formula  symmetry  system  theory  remark  result
amorphous InGaZnO4 with 6.9 OH per nm²  -  band of the bend of OH bonded to Ga and In (the highest in wavenumber of 3 such; one mode per cell) at the reacting site after the step O-H* + O-SiH2(NEt2)* → (O)2SiH2* + HNEt2 (earlier: SiH2(NEt2)2 binds at O-H and loses NEt2 as HNEt2), 1.2 nm² cell  rev-vdW-DF2  not checked against measurements; one small patch, and a learned potential made the glass; the product may have lower forms  IR intensity per cell with the field normal to the surface 5.7 km/mol
m-HfO$_{2}$  -  tungsten-hydrogen pair (W$_{Hf}$–H$_{i}$), overall spin moment 0 μB when the defect charge is +3, 1 μB when it is +2  DD-r²SCAN  the pair isn't bound at some charges  offset ΔQ of the potential energy curve minima for charge states +3 and +2 1.60 amu^½ Å; largest shift in atomic position between the relaxed +3 and +2 charge states 0.13 Å
the reaction CHCHCHCHCH* → CHCHCH* + C2H2* on Co/Si-terminated CoSi2(110)  -  -  optB88-vdW//rev-vdW-DF2  the same calculation in rev-vdW-DF2 missed its lab check  activation energy (E$_{a}$) relative to the adsorbed reactant state 0.95 eV
α-cristobalite SiO$_{2}$(101) surface with 4.9 single silanol groups per nm²  -  band of the O-H stretch of OH bonded to Hf (one mode per cell) at the reacting site after the step Hf-O-H* + Hf(NMe2)4 → Hf-O-Hf(NMe2)3* + HNMe2 (earlier: HfCl4 binds at O-H and loses Cl as HCl, then H2O replaces the grafted group's Cl with OH, releasing HCl (three times)), 1.6 nm² supercell  rev-vdW-DF2  not checked against measurements; the product may have lower forms  IR intensity per cell with the field normal to the surface 14 km/mol
polar orthorhombic (Pca21) ZrO2 with Ti on 12.5% of the cation sites  -  (001) film at -2% biaxial strain, one quasi-random Zr28Ti4O64 cell, uniform polarization reversal with oxygen crossing the cation planes, through Pbcm  HSE06 on r²SCAN+rVV10 geometries  -  computed E$_{g}$ (at the transition state) 4.66 eV
free-standing (10$\bar{1}$0) La$_{2}$O$_{3}$ slab (hexagonal, P-3m1) comprising 5 cation layers  -  bare slab, Miller indices for a 3.9 × 3.9 × 6.1 Å cell  LDA on r²SCAN+rVV10 geometries  not checked against measurements  surface energy per unit area (mean of both faces) 1.59 J/m2; ΔE with bulk hexagonal (P-3m1) as reference 474.8 meV per cation; absolute electrostatic potential energy difference between the vacuum regions on either side of the slab 0.03 eV
amorphous La2Si2O7  -  one Ar atom  transition-state theory on rev-vdW-DF2 on r²SCAN+rVV10 geometries  not checked against measurements; a learned potential made the glass; uncertain by an order of magnitude or more; a real film may be far more permeable; in some cells one of the path's saddles is unconfirmed, so the barrier may be too low, or what the saddle joins is unconfirmed, or the top is approximate, as no saddle converged  median log10 gas permeability over 5 cells (mol·m⁻¹·s⁻¹·Pa⁻¹, dilute limit, 25 °C) -61.4; median log10 gas permeability over 5 cells (mol·m⁻¹·s⁻¹·Pa⁻¹, dilute limit, 200 °C) -44.0; median log10 gas permeability over 5 cells (mol·m⁻¹·s⁻¹·Pa⁻¹, dilute limit, 400 °C) -35.1; median log10 gas permeability over 5 cells (mol·m⁻¹·s⁻¹·Pa⁻¹, dilute limit, 900 °C) -26.1
clean AlAs(001)-c(4×4)β  -  reaction GaCl3(g) → GaCl2* + Cl* (dissociative adsorption) at the two atoms of one dimer (bare As and bare As), the dimer is the middle one of its block, 1.28 nm² cell  r²SCAN+rVV10  -  out-of-plane dipole moment change per cell from the starting surface to the transition state (outward positive) -0.34 e Å; Hirshfeld partial charge of the reacting Ga at the TS 0.34 e; Hirshfeld partial charge of the reacting Cl at the TS -0.23 e; Δμ$_{z}$ (outward), adsorbed-product state minus pre-step surface -0.49 e Å
CH$_{3}$CHI adsorbed on Ir(111) precovered with 1.9 hfac per nm²  -  1.61 nm² cell, hfac: hexafluoroacetylacetonate  rev-vdW-DF2  -  net charge of the adsorbed species by Bader analysis 0.24 e; change in surface work function after adsorption -0.40 eV; highest-frequency harmonic mode of the adsorbate 3021 cm^-1
amorphous Ga$_{2}$O$_{3}$ (a-Ga$_{2}$O$_{3}$)  -  18 non-hydroxyl O atoms (those within 4 Å of the defect) at an O vacancy holding two H (charge +2; as one H on metal and a hydroxyl; the missing O was bonded to 3 Ga; nearest metals Ga at 1.8 Å, Ga at 1.8 Å, Ga at 2.3 Å, Ga at 2.9 Å and Ga at 3.3 Å)  DFT (r2SCAN)  not checked against measurements; a learned potential made the glass; without the cell's charged background, about 0.2 eV higher per unit of positive charge  mean O 1s binding energy shift in the initial-state approximation, relative to the same atoms without the defect 0.24 eV
amorphous GaZnO_x (Ga/Zn = 5/1)  -  O atom (bonded to 2 Ga and 2 Zn; 3.89 Å from the defect) at an O vacancy with one H 2.0 Å away (charge -1; as H on metal; the missing O was bonded to 3 Ga; the metals nearest to the vacant site are Ga at 1.2 Å, Ga at 1.5 Å, Ga at 2.9 Å, Ga at 3.3 Å and Ga at 3.5 Å)  HSE06 on r²SCAN geometries  such values missed their lab check; a learned potential made the glass; metals trap two of the electrons; includes a lasting rearrangement of the glass  C_Q(¹⁷O) 4.63 MHz
Al  Fm-3m  free-standing 1.84 nm thick (111) film, 8 atomic layers, 300 K, current along [10-1]  DFT (r2SCAN)  not checked against measurements  ballistic Landauer conductance per cross-sectional area G/A 1.19 ×10¹⁵ S/m²; conductivity relative to bulk at the same constant relaxation time 0.714